- C54-TiSi2, (001) plane strained biaxially by +2%, remaining dimensions unchanged: PW91 density of states within about 0.2 eV of the Fermi level 0.366 states/eV per atom